According to PBE0-D3(BJ)//ωB97X-D3(BJ), IrO2Br⁻ formation by electron attachment to gas-phase IrO2Br2 with loss of a neutral bromine atom (remark: not checked against measurements) has a thermodynamic threshold energy at 0 K of -1.54 eV.
At the ωB97M-V//ωB97X-D3(BJ) level, gaseous AlBr2 (name: aluminium dibromide) shows an adiabatic ionisation energy of 7.49 eV.
According to r²SCAN with a full core hole, an O atom (neighbours Ga at 1.77 Å (which has 4 O), Ga at 1.86 Å (4 O), In at 2.10 Å (5 O); 3.3 Å from the defect) at an O vacancy (charge +2; the missing O was bonded to 1 In and 2 Ga; nearest metals Ga at 2.1 Å, In at 2.2 Å, Ga at 2.4 Å, Zn at 3.0 Å and Ga at 3.0 Å) in amorphous InGaZnO4 (cooled at 270 K/ps) (1 eV broadening, energy scale calibrated to ZnO's measured peak) (remark: such values missed their lab check; a learned potential made the glass; includes a lasting rearrangement of the glass) has a rising-edge energy at 0.25 Mb in the O K-edge absorption spectrum of 532.72 eV, a spectral centroid Ec of the oxygen K-edge absorption in the range 528 to 548 eV of 538.87 eV, a position of the 1st of 2 absorption peaks at the O K edge of 535.0 eV and a hν at the 2nd of 2 O K-edge absorption maxima of 537.6 eV.
At the B2GP-PLYP-D3(BJ)//ωB97X-D3(BJ) level, the gas-phase ion-pair formation e⁻ + Ti(vinyl)(OMe)3 → Ti(vinyl)(OMe)2⁺ (rearranged) + OCH3⁻ + e⁻ (remark: not checked against measurements) shows a thermodynamic threshold energy at 0 K of 9.10 eV.
According to LDA, the 8-formula-unit perovskite BaTiO3 cell containing 2 H in interstitial positions and 1 vacant Ba site (lowest-energy configuration found, zero stress, space group P1, pseudocubic axes with a ≤ b ≤ c) (remark: the same calculation in r2SCAN+rVV10 missed its lab check; the cell is polar, so this may be a frozen ferroelectric's response) has a frequency of the soft mode polarized along a of 119 cm⁻¹, a frequency of the soft mode polarized along b of 243 cm⁻¹, a soft-mode wavenumber along c of 249 cm⁻¹, a relative contribution of the soft mode to the lattice dielectric constant along a of 0.24, a proportion of the ionic dielectric response along b arising from the soft phonon of 0.11 and a fractional soft-mode contribution to ε_ion along c of 0.12.
According to PBEsol, layered hexagonal ZnO doped with 33.3 cat% Mg, held flat (pinned to the wurtzite polymorph's (0001) surface mesh, biaxial in-plane strain of -3%, cation disorder from a single Zn32Mg16O48 SQS) (remark: not checked against measurements) has a unit-cell dimension a of 3.147 Å and a unit-cell dimension along the c axis of 5.583 Å.
According to rev-vdW-DF2//r²SCAN+rVV10, the etch step (*N)SiF3 + H2O(g) → *NH + SiF3(OH)(g) (H2O breaking the last Si-N back bond; once the site has reacted with 2 HF; the site also has a dative bond to *NH2) on a-Si3N4 (NH2 areal density = 4.3 nm⁻², NH areal density = 4.3 nm⁻²) (initial coordination shell of Si: three F at 1.61, 1.61 and 1.63 Å, two N at 1.73 and 2.15 Å, rupture of the 1.73 Å bond, supercell area 1.16 nm²) (remark: not checked against measurements; one patch of a glass that a learned potential made; one site of one small amorphous model; the surface is metastable, as it has a lower form) has a reactant adsorption energy (negative if bound) of -0.41 eV.
At the HSE06-D3(BJ)//r²SCAN+rVV10 level, the reaction Ge2H6(g) + H* → GeH3* + GeH4(g) (exchange with a surface group; the molecule's Ge atom gives one of its own H atoms to the leaving group, and takes the surface's) at a surface Ge atom on H-covered Ge(110) (1.36 nm² cell) (remark: not checked against measurements) shows an Ea (relative to the adsorbed state) of 1.56 eV, an ETS relative to separated reactants of 1.19 eV, a reverse activation energy from the adsorbed products of 1.75 eV and a maximum uphill energy along the full pathway through desorption, from any state to any later one of 1.56 eV.
At the r²SCAN-D4//ωB97X-D3(BJ) level, gaseous InH2(hmds) (name: (bis(trimethylsilyl)amido)dihydridoindium) (remark: not checked against measurements) shows an ionisation energy (vertical) of 7.84 eV, an adiabatic ionisation energy of 7.42 eV, an adiabatic electron affinity Eea of 0.97 eV and a negative-ion vertical detachment energy of 1.91 eV.
According to r2SCAN, a potassium interstitial in α-quartz silicon dioxide (P3_221) (charge state +1) (remark: such values missed their lab check) has a mean initial-state O 1s binding energy shift of 2 atoms at 2.4 Å from the defect centre, relative to the pristine crystal of 1.17 eV, a mean initial-state O 1s binding energy shift of 2 atoms at 2.6 Å from the defect centre, relative to the pristine crystal of 1.23 eV, a mean initial-state O 1s binding energy shift of 2 atoms at 2.7 Å from the defect centre, relative to the pristine crystal of 1.15 eV, a mean initial-state O 1s binding energy shift of 2 atoms at 3.1 Å from the defect centre, relative to the pristine crystal of 0.99 eV and an initial-state chemical shift of the oxygen 1s binding energy for one atom 3.4 Å from the centre of the defect, referenced to the perfect lattice of 0.85 eV.
At the r²SCAN+rVV10 on r²SCAN geometries level, amorphous Al2SiO5 with one added Cu atom (charge state +1, EF at midgap, averaged over the lowest-energy site of each cell) (remark: not checked against measurements; a learned potential made the glass) shows a dissolution energy relative to bulk Cu of 1.11 eV and a solution energy (atomic Cu reference) of -3.03 eV.
At the PBEsol level, the band of the skeletal bend at S bonded to C and three Mo (mixed with the Mo-S stretch of S bonded to C and three Mo; skeletal bend at Mo bonded to 10 Mo and S; one mode per cell) at the reacting site after the step EtSH → SEt* + H* (EtSH dissociates at a bond to H) on bare molybdenum (110) substrate (in-plane cell area of 1.1 nm²) (remark: not checked against measurements; the product may have lower forms) shows an IR band intensity per simulation cell (electric field along the surface normal) of 0.0 km/mol.
At the HSE06 level, a nitrogen-on-gallium antisite defect in hexagonal gallium(III) nitride (total magnetization (μB): 1 for q = +1, 0 for q = 0) (remark: such energies were too low in their lab check) shows a vertical photoluminescence energy for electron capture at charge +1 of 0.76 eV, a vertical photoionization energy for electron emission from charge state 0 of 2.03 eV, a photon energy of vertical emission on hole capture at charge 0, if radiative of 1.18 eV and a Franck-Condon photoionization energy for hole release from charge +1 of 2.46 eV.
At the HSE06//r²SCAN+rVV10 level, the reaction O(surface) + 2 HF(g) → 2 F(surface) + H2O(g) on restructured a-Al2O3 with F after substituting 2 F for each of 0.9 O atoms per nm² (surface area of 1.11 nm² per cell) (remark: not checked against measurements; one patch of a glass that a learned potential made) shows a coverage-averaged reaction energy, 0 → this coverage of -1.43 eV.
At the rev-vdW-DF2 level, an ordered monolayer of the carboxylic acid C9H18O2 (R-COOH → RCOO* + ½ H2, R = octyl) on adsorbate-free Ru(0001) surface (1-molecule cell, 3.97 molecules/nm²) (remark: this kind of calculation missed its lab check; such tilts were far too large) shows a tilt angle of the tails relative to the surface normal of 49 °.
At the r²SCAN with semicore states level, an O atom (bonded to 3 Ga at 1.85 to 1.94 Å) in amorphous In-Ga-Zn oxide (In:Ga:Zn = 1:4:1) (defect-free, quenched sample 2) (remark: such values missed their lab check; a learned potential made the glass) shows a ¹⁷O NMR quadrupolar coupling parameter C_Q of 5.58 MHz.